Relaxed structures from a DFT study of these cases:
- N on C's site with added H near the interface of nitrided SiO2 on the polar faces of 4H-SiC
- N on C's site near the interface of nitrided SiO2 on the polar faces of 4H-SiC

They can include metastable forms and reference structures, such as a clean host or a free molecule. Learned potentials proposed many of the starting structures, and made any amorphous part.

A periodic cell (C82H4N14O62Si122, charge -1, net moment 1 μB), relaxed in r2SCAN:
284
Lattice="11.0972 0 0 -0.4268 11.089 0 -0.4669 -0.38 26.8402" pbc="T T T"
C 7.981 0.701 0.541
C 2.019 2.062 0.71
C 3.284 7.29 0.696
C 0.205 7.95 0.687
C 10.123 2.945 0.794
C 6.336 6.521 0.757
N 5 1.383 0.918
C 1.21 5.059 0.861
N 8.368 8.79 0.884
N 5.397 9.567 0.859
N 2.443 10.25 0.936
N 10.537 10.972 0.897
N 7.085 3.611 0.963
N 4.186 4.288 0.971
N 9.246 5.825 1.002
Si 9.72 1.143 1.309
Si 5.021 7.858 1.282
Si 1.99 8.551 1.333
Si 10.041 9.289 1.297
Si 7.094 10.013 1.252
Si 1.571 0.326 1.363
Si 6.68 1.903 1.354
Si 3.751 2.589 1.363
Si 0.756 3.335 1.422
Si 8.77 4.132 1.433
Si 5.837 4.78 1.435
Si 2.937 5.519 1.427
Si 8.046 7.081 1.406
Si 4.135 10.761 1.365
Si -0.162 6.25 1.47
C 1.575 0.382 3.248
C 9.677 1.135 3.212
C 6.704 1.861 3.242
C 4.988 7.776 3.199
C 1.987 8.5 3.23
C 10.121 9.238 3.207
C 7.125 10.032 3.182
C 4.139 10.735 3.25
C 3.706 2.594 3.257
C 0.741 3.335 3.291
C 8.826 4.09 3.299
C 5.851 4.831 3.3
C 2.876 5.567 3.294
C -0.125 6.289 3.319
C 7.973 7.059 3.278
Si 8.838 10.487 3.844
Si 6.273 0.144 3.868
Si 3.284 0.871 3.885
Si 0.295 1.602 3.882
Si 8.402 2.355 3.878
Si 5.421 3.092 3.896
Si 2.45 3.832 3.911
Si 10.54 4.564 3.917
Si 7.553 5.331 3.917
Si 4.579 6.064 3.903
Si 1.585 6.789 3.901
Si 9.683 7.539 3.901
Si 6.697 8.299 3.858
Si 3.704 9.01 3.858
Si 0.716 9.743 3.87
C 6.279 0.139 5.774
C 3.29 0.875 5.783
C 0.3 1.609 5.776
C 8.412 2.352 5.778
C 5.431 3.094 5.787
C 2.446 3.837 5.798
C 10.548 4.568 5.799
C 7.556 5.324 5.801
C 4.578 6.065 5.794
C 1.587 6.792 5.796
C 9.687 7.537 5.791
C 6.693 8.283 5.77
C 3.71 9.005 5.77
C 0.726 9.737 5.771
C 8.837 10.48 5.753
Si 1.58 0.371 6.394
Si 9.69 1.111 6.388
Si 6.708 1.861 6.407
Si 3.725 2.602 6.408
Si 0.735 3.335 6.405
Si 8.832 4.084 6.401
Si 5.85 4.825 6.417
Si 2.874 5.566 6.415
Si -0.13 6.303 6.404
Si 7.976 7.051 6.413
Si 4.991 7.786 6.415
Si 2.006 8.514 6.415
Si 10.117 9.259 6.407
Si 7.129 10 6.399
Si 4.145 10.732 6.399
C 1.584 0.367 8.278
C 9.687 1.108 8.27
C 6.705 1.865 8.303
C 3.729 2.606 8.291
C 0.734 3.337 8.291
C 8.825 4.09 8.279
C 5.844 4.823 8.311
C 2.874 5.569 8.302
C -0.136 6.306 8.283
C 7.976 7.047 8.311
C 4.985 7.78 8.316
C 2.002 8.516 8.317
C 10.117 9.26 8.306
C 7.127 9.997 8.298
C 4.146 10.732 8.295
Si -0.12 -0.102 8.932
Si 7.985 0.631 8.93
Si 4.996 1.37 8.932
Si 2.031 2.079 8.895
Si 10.092 2.839 8.868
Si 7.129 3.595 8.932
Si 4.139 4.33 8.947
Si 1.159 5.093 8.891
Si 9.264 5.807 8.928
Si 6.267 6.549 8.941
Si 0.289 8.018 8.945
Si 8.41 8.774 8.94
Si 5.421 9.5 8.94
Si 2.441 10.241 8.937
Si 3.276 7.291 8.97
C 10.083 2.84 10.723
C -0.124 -0.087 10.832
C 7.983 0.636 10.833
C 4.994 1.375 10.833
C 2.036 2.061 10.757
C 7.134 3.602 10.832
C 1.159 5.1 10.758
C 9.263 5.802 10.837
C 6.264 6.549 10.841
C 8.411 8.782 10.834
C 5.416 9.489 10.846
C 2.464 10.247 10.833
C 4.139 4.334 10.862
C 3.247 7.299 10.893
C 0.264 7.995 10.851
Si 0.732 3.325 11.162
Si 9.705 1.148 11.438
Si 6.698 1.877 11.439
Si 8.861 4.066 11.438
Si 7.983 7.054 11.434
Si 7.12 10 11.45
Si 4.146 10.734 11.448
Si 1.587 0.355 11.525
Si 3.691 2.597 11.461
Si 5.858 4.824 11.475
Si 2.835 5.554 11.485
Si -0.124 6.272 11.478
Si 4.97 7.759 11.482
Si 1.921 8.569 11.509
Si 10.129 9.287 11.488
H 0.823 9.725 12.253
C 0.73 3.33 12.893
C 9.719 1.172 13.346
C 6.674 1.881 13.315
C 7.983 7.052 13.305
C 7.094 10.011 13.346
C 3.688 2.614 13.379
C 8.899 4.057 13.367
C 5.9 4.829 13.398
C 2.828 5.504 13.433
C -0.118 6.278 13.445
C 4.962 7.715 13.414
N 2.035 8.405 13.422
C 10.051 9.298 13.405
C 4.109 10.699 13.354
C 1.596 0.457 13.531
Si 6.24 0.156 13.949
Si 0.351 1.845 13.93
Si 8.402 2.36 13.927
Si 2.211 3.732 13.904
Si -0.375 4.391 13.911
Si 7.654 5.329 13.93
Si 3.71 8.969 13.932
Si 0.696 9.75 13.932
Si 3.324 0.899 14.02
Si 5.417 3.126 13.991
Si 9.652 7.584 13.96
Si 6.694 8.265 13.972
Si 8.786 10.556 13.958
Si 4.555 5.957 14.058
Si 1.576 6.69 14.104
C 0.728 3.322 15.216
H 6.695 8.257 15.455
O 3.467 8.935 15.535
O 3.635 0.97 15.649
O 8.375 2.199 15.572
O 7.941 5.453 15.552
O 8.533 10.74 15.597
N 6.288 0.41 15.698
O 4.555 5.69 15.706
N 9.49 7.771 15.676
N 0.734 9.399 15.728
N 5.373 3.108 15.76
N 1.645 6.793 15.867
Si 7.909 0.763 16.197
Si 5.052 1.471 16.302
H 0.712 3.307 16.306
Si 2.11 8.455 16.285
Si 8.976 6.324 16.441
Si 5.012 4.5 16.735
O 10.35 5.455 16.724
Si -0.613 8.789 16.655
Si 0.607 6.267 17.179
O 6.122 5.172 17.724
O 0.048 7.711 17.7
O 7.9 0.884 17.778
O 3.913 3.944 17.839
O 8.22 6.779 17.768
O 2.581 8.482 17.81
O 9.803 9.72 17.795
O 4.901 1.526 17.922
Si 6.87 6.351 18.532
O 1.159 5.675 18.608
O 5.948 7.677 18.694
O 0.278 0.679 18.832
Si 3.998 2.604 18.762
O 2.512 2.015 18.987
Si 10.019 10.481 19.2
Si 7.618 0.384 19.277
O 6.018 10.345 19.325
Si 2.459 8.88 19.356
O 2.075 10.451 19.395
Si 1.714 0.767 19.584
Si 5.528 8.841 19.743
O 8.998 -0.268 19.764
O 7.428 5.813 19.943
Si 0.677 6.392 20.025
O 3.937 8.781 19.989
O 7.423 1.729 20.147
O 10.135 6.227 20.11
O 1.423 7.855 20.081
O 4.636 2.821 20.221
O -0.373 9.822 20.544
Si 8.802 5.526 20.754
O 8.929 3.897 20.861
O 6.217 8.45 21.143
O 1.395 0.887 21.182
Si 7.925 2.71 21.347
O 1.186 5.671 21.387
Si 5.132 2.622 21.745
Si 0.202 10.678 21.826
O 6.554 3.387 21.907
O 5.442 1.077 22.148
O 7.584 10.435 22.145
O 8.571 6.141 22.218
O 8.662 1.838 22.497
Si 6.6 9.211 22.502
O 3.985 3.123 22.75
O 10.512 0.024 22.772
O 1.264 9.912 22.781
Si 8.96 0.325 23.005
Si 1.285 5.791 22.996
O 5.304 9.814 23.247
O 2.333 6.934 23.438
O 7.342 8.169 23.442
Si 5.278 0.245 23.532
O 1.832 4.379 23.528
Si 7.727 6.613 23.494
O 6.392 5.712 23.659
O -0.109 6.125 23.727
O 3.714 0.237 23.848
Si 3.179 3.666 24.035
Si 2.033 10.368 24.146
O 8.604 0 24.563
O 4.583 7.323 24.663
O 6.137 0.875 24.769
O 4.195 4.686 24.769
Si 5.291 5.87 24.826
O 8.632 6.537 24.806
Si 2.988 7.532 24.785
O 2.576 9.07 24.913
O 1.499 0.14 25.105
O 2.636 2.538 25.055
Si 10.122 6.049 25.099
O -0.063 2.155 25.193
O 8.27 2.36 25.336
O 9.974 4.464 25.444
Si 7.596 0.863 25.521
Si 1.413 1.656 25.681
Si 9.73 2.908 25.823
O 2.528 6.71 26.111
O -0.29 7.146 26.112
O 6.122 5.88 26.2
H 0.789 4.687 26.611

A periodic cell (C82H4N14O62Si122, charge -2), relaxed in r2SCAN:
284
Lattice="11.0972 0 0 -0.4268 11.089 0 -0.4669 -0.38 26.8402" pbc="T T T"
C 7.985 0.716 0.537
C 2.018 2.081 0.717
C 3.284 7.307 0.714
C 0.204 7.973 0.709
C 10.124 2.963 0.8
C 6.339 6.541 0.772
N 5.003 1.403 0.915
C 1.211 5.081 0.865
N 8.372 8.811 0.889
N 5.4 9.585 0.861
N 2.447 10.268 0.939
N 10.54 10.992 0.904
N 7.088 3.631 0.963
N 4.189 4.309 0.976
N 9.253 5.845 1.003
Si 9.719 1.164 1.312
Si 5.022 7.879 1.29
Si 1.991 8.571 1.344
Si 10.045 9.309 1.315
Si 7.096 10.034 1.253
Si 1.576 0.341 1.373
Si 6.686 1.92 1.354
Si 3.755 2.606 1.368
Si 0.756 3.357 1.425
Si 8.772 4.15 1.44
Si 5.843 4.799 1.445
Si 2.938 5.538 1.438
Si 8.055 7.101 1.415
Si 4.138 10.782 1.37
Si -0.158 6.271 1.483
C 9.681 1.153 3.212
C 6.71 1.879 3.242
C 4.994 7.794 3.202
C 1.992 8.521 3.237
C 10.125 9.257 3.217
C 7.132 10.052 3.182
C 1.58 0.402 3.252
C 3.712 2.613 3.258
C 0.745 3.355 3.292
C 8.831 4.109 3.304
C 5.858 4.848 3.306
C 2.881 5.586 3.299
C -0.121 6.308 3.329
C 7.979 7.078 3.283
C 4.145 10.754 3.252
Si 8.846 10.505 3.85
Si 6.281 0.162 3.866
Si 3.29 0.891 3.881
Si 0.3 1.619 3.883
Si 8.409 2.374 3.877
Si 5.427 3.11 3.896
Si 2.458 3.849 3.914
Si 10.546 4.583 3.923
Si 7.56 5.351 3.919
Si 4.587 6.08 3.908
Si 1.591 6.808 3.904
Si 9.688 7.56 3.906
Si 6.707 8.317 3.863
Si 3.712 9.029 3.86
Si 0.719 9.765 3.873
C 6.294 0.154 5.77
C 3.302 0.891 5.779
C 0.31 1.63 5.773
C 8.426 2.368 5.779
C 5.444 3.109 5.787
C 2.458 3.853 5.798
C 10.56 4.588 5.804
C 7.569 5.34 5.803
C 4.589 6.08 5.796
C 1.598 6.807 5.798
C 9.7 7.553 5.797
C 6.707 8.298 5.771
C 3.724 9.02 5.769
C 0.738 9.754 5.772
C 8.85 10.497 5.756
Si 1.589 0.393 6.385
Si 9.703 1.128 6.39
Si 6.722 1.876 6.405
Si 3.738 2.618 6.405
Si 0.746 3.354 6.406
Si 8.845 4.101 6.403
Si 5.862 4.841 6.418
Si 2.885 5.581 6.416
Si -0.115 6.322 6.412
Si 7.99 7.066 6.417
Si 5.006 7.801 6.415
Si 2.02 8.531 6.411
Si 10.129 9.277 6.411
Si 7.143 10.014 6.399
Si 4.16 10.749 6.393
C 1.591 0.395 8.261
C 9.703 1.124 8.275
C 6.723 1.884 8.299
C 3.743 2.626 8.286
C 0.746 3.361 8.293
C 8.842 4.111 8.281
C 5.859 4.84 8.31
C 2.886 5.586 8.301
C -0.116 6.331 8.296
C 7.995 7.062 8.314
C 5.003 7.797 8.313
C 2.02 8.539 8.312
C 10.134 9.278 8.31
C 7.142 10.012 8.297
C 4.165 10.754 8.285
Si -0.102 -0.086 8.932
Si 7.999 0.646 8.93
Si 5.015 1.391 8.924
Si 2.044 2.103 8.881
Si 10.105 2.858 8.869
Si 7.145 3.614 8.932
Si 4.154 4.349 8.948
Si 1.175 5.115 8.903
Si 9.285 5.827 8.941
Si 6.286 6.565 8.94
Si 8.426 8.79 8.938
Si 5.435 9.518 8.937
Si 2.452 10.278 8.91
Si 3.295 7.306 8.961
Si 0.312 8.046 8.957
C 2.053 2.098 10.743
C 10.096 2.855 10.721
C -0.093 -0.081 10.845
C 8.001 0.648 10.828
C 5.018 1.397 10.819
C 7.153 3.622 10.828
C 1.174 5.123 10.773
C 6.29 6.563 10.835
C 8.426 8.794 10.834
C 5.428 9.507 10.839
C 2.455 10.298 10.785
C 4.151 4.354 10.86
C 9.3 5.825 10.85
C 3.276 7.305 10.879
C 0.316 8.05 10.878
Si 0.739 3.349 11.162
Si 9.719 1.158 11.437
Si 6.721 1.895 11.435
Si 8.878 4.084 11.441
Si 8.008 7.061 11.445
Si 2.018 8.604 11.436
Si 7.133 10.014 11.45
Si 4.156 10.76 11.443
Si 1.618 0.42 11.494
Si 3.718 2.611 11.452
Si 5.872 4.839 11.473
Si 2.844 5.563 11.515
Si -0.086 6.306 11.522
Si 4.992 7.766 11.476
Si 10.13 9.286 11.482
C 0.731 3.298 12.889
N 2.067 8.921 13.134
C 9.728 1.162 13.336
C 6.7 1.892 13.309
C 7.998 7.058 13.315
C 7.129 10.005 13.342
C 4.181 10.736 13.347
C 3.709 2.582 13.361
C 8.9 4.049 13.368
C 5.904 4.831 13.387
C 4.94 7.721 13.383
C 10.142 9.289 13.395
C 1.595 0.43 13.514
C 2.844 5.412 13.452
C -0.108 6.224 13.493
Si 6.282 0.169 13.938
Si 0.352 1.806 13.923
Si 8.416 2.354 13.918
Si 2.232 3.659 13.882
Si -0.384 4.342 13.905
Si 7.648 5.329 13.923
Si 3.682 9.027 13.864
Si 3.351 0.875 13.99
Si 5.428 3.126 13.979
Si 4.553 5.957 14.046
Si 9.692 7.556 13.97
Si 6.682 8.263 13.966
Si 0.762 9.736 14.02
Si 8.832 10.54 13.953
Si 1.524 6.298 14.403
H 2.071 7.621 14.45
C 0.739 3.261 15.21
H 6.678 8.254 15.448
O 3.469 8.807 15.478
O 3.647 0.957 15.627
O 8.4 2.194 15.564
O 7.867 5.433 15.555
O 8.555 10.73 15.589
N 6.314 0.413 15.689
N 5.37 3.106 15.749
O 4.565 5.698 15.704
N 9.502 7.691 15.693
N 0.796 9.15 15.717
N 1.588 6.347 16.142
Si 7.935 0.757 16.183
Si 2.155 8.084 16.168
Si 5.063 1.461 16.279
H 0.734 3.239 16.301
Si 8.895 6.283 16.469
Si 4.982 4.489 16.728
Si -0.553 8.641 16.688
O 10.168 5.319 16.878
Si 0.465 6.038 17.372
O 8.101 6.821 17.749
O 2.593 8.224 17.734
O 7.927 0.879 17.766
O 3.866 3.906 17.809
O 6.063 5.145 17.767
O -0.028 7.547 17.784
O 9.928 9.684 17.767
O 4.911 1.514 17.901
Si 6.784 6.361 18.546
Si 3.951 2.556 18.716
O 5.828 7.66 18.705
O 0.997 5.476 18.806
O 0.145 0.705 18.918
O 2.476 1.915 18.877
O 1.884 10.324 19.105
Si 7.59 0.324 19.232
Si 2.384 8.781 19.214
O 5.932 10.351 19.25
Si 9.985 10.416 19.198
Si 1.669 0.678 19.486
Si 5.424 8.867 19.709
O 8.483 10.624 19.685
O 3.831 8.852 19.936
O 7.362 5.865 19.971
O 7.428 1.649 20.138
Si 0.59 6.366 20.122
O 1.389 7.797 20.061
O 4.53 2.762 20.207
O 10.045 6.281 20.201
O -0.415 9.782 20.564
O 8.858 3.88 20.785
Si 8.726 5.514 20.771
O 1.528 0.748 21.115
O 6.117 8.518 21.119
Si 7.874 2.69 21.302
O 1.108 5.673 21.482
Si 5.063 2.612 21.723
O 6.492 3.377 21.823
Si 0.208 10.652 21.81
O 7.599 10.431 22.134
O 5.397 1.082 22.162
O 8.522 6.016 22.279
O 8.603 1.861 22.491
Si 6.584 9.227 22.476
O 10.518 0.125 22.699
O 3.941 3.154 22.74
O 1.206 9.883 22.831
Si 8.956 0.353 22.982
Si 1.241 5.806 23.076
O 5.324 9.832 23.277
O 7.328 8.141 23.363
Si 7.688 6.588 23.513
O 2.311 6.943 23.475
Si 5.262 0.252 23.55
O 1.789 4.393 23.605
O 6.348 5.7 23.68
O -0.151 6.17 23.782
O 3.694 0.219 23.857
Si 3.154 3.672 24.052
Si 2.005 10.365 24.171
O 8.609 0.022 24.542
O 4.566 7.331 24.686
O 6.133 0.893 24.773
O 4.169 4.687 24.79
O 8.582 6.567 24.838
Si 2.972 7.543 24.816
Si 5.26 5.872 24.854
O 2.561 9.079 24.946
O 1.475 0.149 25.121
O 2.64 2.519 25.055
Si 10.07 6.076 25.145
O -0.065 2.183 25.194
O 8.27 2.371 25.336
Si 7.6 0.873 25.519
O 9.942 4.484 25.454
Si 1.402 1.668 25.696
Si 9.725 2.925 25.834
O 2.512 6.716 26.132
O -0.321 7.176 26.134
O 6.106 5.885 26.214
H 0.79 4.713 26.615

A periodic cell (C82H4N14O62Si122, charge -2), relaxed in r2SCAN:
284
Lattice="11.0972 0 0 -0.4268 11.089 0 -0.4669 -0.38 26.8402" pbc="T T T"
C 7.976 0.701 0.54
C 2.014 2.064 0.71
C 3.282 7.291 0.698
C 0.202 7.952 0.689
C 10.119 2.947 0.794
C 6.332 6.526 0.76
N 4.996 1.385 0.916
C 1.205 5.061 0.86
N 8.362 8.793 0.882
N 5.391 9.569 0.855
N 2.438 10.25 0.932
N 10.532 10.974 0.898
N 7.078 3.614 0.958
N 4.181 4.291 0.97
N 9.242 5.826 0.999
Si 9.712 1.149 1.313
Si 5.016 7.863 1.286
Si 1.987 8.551 1.335
Si 10.036 9.289 1.3
Si 7.086 10.016 1.251
Si 1.567 0.326 1.367
Si 6.679 1.904 1.358
Si 3.746 2.589 1.366
Si 0.751 3.338 1.421
Si 8.764 4.129 1.437
Si 5.833 4.782 1.436
Si 2.93 5.521 1.43
Si 8.044 7.084 1.41
Si 4.13 10.764 1.369
Si -0.166 6.252 1.473
C 1.572 0.384 3.247
C 9.672 1.135 3.213
C 6.699 1.863 3.244
C 4.983 7.777 3.199
C 1.982 8.503 3.23
C 10.116 9.237 3.207
C 7.121 10.035 3.181
C 3.701 2.596 3.256
C 0.736 3.336 3.29
C 8.821 4.091 3.3
C 5.848 4.832 3.299
C 2.872 5.569 3.294
C -0.129 6.29 3.32
C 7.967 7.061 3.278
C 4.136 10.736 3.251
Si 8.836 10.487 3.846
Si 6.269 0.146 3.867
Si 3.28 0.873 3.883
Si 0.291 1.599 3.883
Si 8.398 2.357 3.873
Si 5.416 3.093 3.896
Si 2.448 3.833 3.911
Si 10.535 4.566 3.918
Si 7.55 5.333 3.917
Si 4.576 6.064 3.905
Si 1.581 6.791 3.898
Si 9.678 7.54 3.901
Si 6.695 8.3 3.859
Si 3.7 9.012 3.858
Si 0.71 9.747 3.871
C 6.277 0.138 5.773
C 3.286 0.874 5.783
C 0.298 1.609 5.776
C 8.41 2.351 5.777
C 5.428 3.094 5.788
C 2.443 3.836 5.797
C 10.545 4.567 5.799
C 7.553 5.323 5.802
C 4.575 6.064 5.794
C 1.584 6.79 5.795
C 9.684 7.536 5.792
C 6.69 8.283 5.769
C 3.707 9.004 5.77
C 0.723 9.736 5.771
C 8.834 10.48 5.753
Si 1.576 0.371 6.395
Si 9.687 1.11 6.39
Si 6.705 1.859 6.407
Si 3.722 2.601 6.409
Si 0.732 3.334 6.405
Si 8.829 4.083 6.401
Si 5.846 4.825 6.418
Si 2.871 5.565 6.416
Si -0.133 6.302 6.405
Si 7.973 7.05 6.414
Si 4.99 7.785 6.417
Si 2.002 8.514 6.413
Si 10.114 9.26 6.409
Si 7.127 9.998 6.399
Si 4.142 10.732 6.4
C 1.58 0.367 8.279
C 9.684 1.109 8.273
C 6.702 1.866 8.303
C 3.725 2.607 8.292
C 0.73 3.337 8.292
C 8.823 4.09 8.28
C 5.842 4.823 8.312
C 2.871 5.57 8.303
C -0.138 6.306 8.285
C 7.973 7.047 8.312
C 4.982 7.781 8.317
C 1.998 8.516 8.316
C 10.115 9.26 8.308
C 7.124 9.997 8.299
C 4.144 10.733 8.295
Si -0.123 -0.102 8.934
Si 7.981 0.631 8.933
Si 4.994 1.371 8.933
Si 2.027 2.08 8.898
Si 10.09 2.84 8.872
Si 7.126 3.595 8.934
Si 4.136 4.331 8.949
Si 1.156 5.092 8.895
Si 9.26 5.807 8.93
Si 6.263 6.55 8.942
Si 0.287 8.019 8.947
Si 8.407 8.775 8.941
Si 5.418 9.501 8.943
Si 2.438 10.24 8.939
Si 3.273 7.293 8.973
C 10.082 2.843 10.727
C -0.127 -0.085 10.835
C 7.98 0.636 10.833
C 4.993 1.376 10.833
C 2.032 2.063 10.76
C 7.131 3.604 10.832
C 1.156 5.101 10.764
C 9.261 5.803 10.838
C 6.261 6.552 10.843
C 8.408 8.783 10.835
C 5.414 9.492 10.848
C 2.46 10.247 10.83
C 4.136 4.335 10.863
C 3.245 7.299 10.891
C 0.264 7.998 10.852
Si 0.73 3.326 11.172
Si 9.7 1.152 11.441
Si 6.697 1.878 11.44
Si 8.858 4.066 11.442
Si 7.982 7.056 11.435
Si 1.588 0.358 11.528
Si 3.687 2.596 11.465
Si 5.856 4.825 11.475
Si 2.833 5.556 11.488
Si -0.126 6.275 11.482
Si 4.963 7.762 11.485
Si 1.925 8.568 11.509
Si 10.127 9.286 11.489
Si 7.117 10.001 11.45
Si 4.14 10.735 11.451
H 0.821 9.729 12.255
C 0.726 3.327 12.903
C 9.714 1.174 13.348
C 6.669 1.881 13.316
C 7.978 7.054 13.308
C 7.091 10.011 13.349
C 3.683 2.616 13.38
C 8.895 4.059 13.371
C 5.897 4.828 13.4
C 2.824 5.505 13.435
C -0.122 6.276 13.446
C 4.958 7.713 13.415
N 2.026 8.404 13.427
C 10.047 9.299 13.407
C 4.106 10.701 13.356
C 1.593 0.459 13.533
Si 6.233 0.155 13.949
Si 0.345 1.839 13.944
Si 8.398 2.36 13.92
Si 2.21 3.735 13.913
Si -0.379 4.391 13.917
Si 7.649 5.33 13.93
Si 3.707 8.97 13.923
Si 0.691 9.754 13.93
Si 3.321 0.9 14.014
Si 5.41 3.125 13.988
Si 9.65 7.584 13.954
Si 6.687 8.265 13.973
Si 8.784 10.558 13.959
Si 4.552 5.958 14.055
Si 1.57 6.689 14.101
C 0.723 3.322 15.226
H 6.689 8.254 15.456
O 3.463 8.931 15.532
O 8.367 2.202 15.571
O 7.933 5.454 15.556
O 8.524 10.74 15.601
N 6.282 0.409 15.702
O 3.625 0.969 15.65
O 4.553 5.695 15.709
N 9.49 7.77 15.675
N 0.732 9.404 15.735
N 5.368 3.108 15.761
N 1.637 6.794 15.87
Si 7.902 0.766 16.192
Si 5.043 1.47 16.296
H 0.707 3.309 16.316
Si 2.106 8.456 16.279
Si 8.97 6.326 16.438
Si 5.005 4.501 16.73
O 10.34 5.456 16.741
Si -0.614 8.789 16.653
Si 0.601 6.27 17.178
O 6.114 5.17 17.729
O 0.042 7.714 17.707
O 7.898 0.891 17.776
O 3.908 3.947 17.841
O 8.211 6.784 17.765
O 2.578 8.483 17.808
O 9.795 9.717 17.797
O 4.892 1.525 17.92
Si 6.863 6.353 18.527
O 1.154 5.678 18.611
O 5.939 7.678 18.694
O 0.271 0.681 18.83
Si 3.992 2.604 18.756
O 2.504 2.019 18.986
Si 10.012 10.482 19.196
Si 7.614 0.387 19.27
O 6.014 10.347 19.322
Si 2.453 8.883 19.351
O 2.069 10.454 19.394
Si 1.707 0.77 19.58
Si 5.521 8.845 19.74
O 8.993 -0.263 19.764
O 7.421 5.819 19.942
Si 0.67 6.397 20.023
O 3.931 8.788 19.988
O 7.415 1.73 20.145
O 10.127 6.232 20.111
O 1.418 7.86 20.082
O 4.627 2.818 20.221
O -0.38 9.826 20.544
Si 8.794 5.529 20.751
O 8.921 3.898 20.855
O 6.21 8.455 21.141
O 1.388 0.891 21.178
Si 7.918 2.712 21.343
O 1.176 5.677 21.387
Si 5.125 2.621 21.744
Si 0.196 10.683 21.824
O 6.547 3.39 21.902
O 5.44 1.078 22.147
O 7.581 10.435 22.143
O 8.564 6.137 22.218
O 8.656 1.84 22.492
Si 6.596 9.213 22.501
O 3.978 3.122 22.748
O 10.505 0.029 22.769
O 1.26 9.918 22.777
Si 8.953 0.328 23.006
Si 1.276 5.795 22.997
O 5.302 9.817 23.246
O 2.321 6.94 23.436
O 7.338 8.168 23.436
Si 5.277 0.248 23.534
O 1.829 4.382 23.52
Si 7.721 6.611 23.496
O 6.386 5.711 23.658
O -0.119 6.125 23.727
O 3.711 0.241 23.842
Si 3.172 3.667 24.035
Si 2.029 10.373 24.145
O 8.596 0 24.561
O 4.576 7.323 24.644
O 6.136 0.878 24.767
O 4.19 4.688 24.763
Si 5.284 5.873 24.826
O 8.627 6.538 24.806
Si 2.982 7.534 24.784
O 2.576 9.075 24.905
O 2.626 2.539 25.05
O 1.494 0.145 25.099
Si 10.116 6.048 25.106
O -0.071 2.152 25.186
O 8.268 2.358 25.332
O 9.968 4.462 25.436
Si 7.594 0.862 25.53
Si 1.404 1.659 25.687
Si 9.728 2.907 25.828
O 2.527 6.714 26.108
O -0.294 7.148 26.109
O 6.112 5.891 26.198
H 0.785 4.69 26.61
